First-principles data

PBEsol predicts that CaMgTi4O10 (Amm2) has a hole effective mass (harmonic mean over directions) of 2.233 m₀. mTASK gives C8H6N2O2Se4 (P-1) a hole effective mass (harmonic mean over directions) of 0.615 m₀. HSE06 predicts that ZnGa₂SnO₆ (R3, rhombohedral) (+3% uniaxial strain along [11-20], other dimensions held) (remark: doubtful) has a hole effective mass (harmonic mean over directions) of 2.281 m₀. r2SCAN gives Na2ThSb2 (P-3m1) (remark: doubtful) a hole effective mass (harmonic mean over directions) of 0.414 m₀. r²SCAN+rVV10 gives CdPbO₂ (Pmm2, orthorhombic) (at 8 GPa) (remark: doubtful) a hole effective mass (harmonic mean over directions) of 1.699 m₀. PBEsol gives ZnSnO₃ (R32, rhombohedral) a hole effective mass (harmonic mean over directions) of 1.613 m₀, a Voigt–Reuss–Hill shear modulus of 56.49 GPa, a Young's modulus E in the Hill approximation of 152.6 GPa, an elastic stiffness constant C11 of 273.6 GPa and an elastic stiffness constant C12 of 153.4 GPa. r2SCAN predicts that C₆H₆S₆ (P2₁/c, monoclinic) has a hole effective mass (harmonic mean over directions) of 3.530 m₀. PBEsol predicts that pyrite-type GeN₂ (-3% uniaxial strain along [111], other dimensions held) (remark: doubtful) has a hole effective mass (harmonic mean over directions) of 0.487 m₀.